Computed values

RbCoBiCl6 in P312, spins alternating (0001) planes; DFT (PBEsol); net magnetization: 0.00 μB/atom
Ni3TiSi2 in P-6m2, keeping the VNi3Si2 lattice; DFT (PBEsol); net magnetization: 0.05 μB/atom